{"compound": "Y2MgHfO6", "space_group": "P2_1/c", "method": "r2SCAN", "ΔE_f [eV atom⁻¹]": -3.66}
{"compound": "YCo2B6", "space_group": "Immm", "method": "r2SCAN", "minimum B–B interatomic distance [Å]": 1.70, "nearest-neighbour bond length d(Co–B) [Å]": 2.02, "nearest-neighbour bond length d(Y–B) [Å]": 2.69}
{"compound": "Ta2CoIrSn2", "space_group": "Pm", "method": "r2SCAN", "shear modulus G [GPa]": 86.5, "E [GPa]": 225, "Poisson's ratio ν": 0.30, "D_calc [g/cc]": 12.7, "bulk modulus [GPa]": 187, "universal anisotropy index A^U": 0.01}
{"compound": "Tl3Mn2VTe6", "space_group": "C2/m", "method": "r²SCAN+rVV10", "total magnetic moment per atom [μB per atom]": 0.87}
{"compound": "TiTaNb14", "space_group": "Cmmm", "method": "r2SCAN", "bare intraband plasma frequency ħω_p [eV]": 6.53, "smallest principal value of unscreened ħω_p [eV]": 5.68, "first (lowest) plasmon energy [eV]": 10.46, "Q_LSP (−ε′/ε″) at 633 nm": 0.22, "solar absorptance α_s (opaque) [%]": 30, "T_lum (film thickness 10 nm) [%]": 25}
{"compound": "Sc2AlSn2", "space_group": "Immm", "method": "r2SCAN", "Sc 3d electron count per atom (filled states)": 1.9, "normalized first moment of the occupied Sc 3d projected density of states about E_F [eV]": -1.43, "Al 3p electron count per atom (filled states)": 2.3, "normalized first moment of the occupied Al 3p projected density of states about E_F [eV]": -3.38, "Sn 5s electron count per atom (filled states)": 1.3, "normalized first moment of the occupied Sn 5s projected density of states about E_F [eV]": -7.73}
{"compound": "KNaIn2Cl8", "space_group": "I-4", "method": "r²SCAN+rVV10", "in-plane (ab) hole effective mass [mₑ]": 3.6}
{"compound": "C4H6AgF6N2Sb", "space_group": "P2_1/c", "method": "r²SCAN+rVV10", "ΔE_f [eV atom⁻¹]": -0.95}
{"compound": "Mg3PuZr2N6", "space_group": "C2/m", "method": "r2SCAN", "density of states effective mass for electrons [mₑ]": 3.7, "CB effective density of states at room temperature [cm^-3]": 1.8e+20, "separation between the lowest conduction band and the next one of the same spin [eV]": 0.11, "energy offset to the CBM of the other spin channel [eV]": 0.21, "hole eff. mass [mₑ]": 1.5, "hole density-of-states effective mass [mₑ]": 3.6}
{"compound": "La2CuSbS6", "space_group": "P2_1/c", "method": "r2SCAN", "density of states at the Fermi level [per eV per atom]": 0.047}
{"compound": "CsTlSnS3", "space_group": "P-1", "method": "r²SCAN+rVV10", "atomic volume [Å^3/atom]": 32.1}
{"compound": "Na2ZnGe2S6", "space_group": "Cc", "method": "r2SCAN", "incompressibility [GPa]": 25}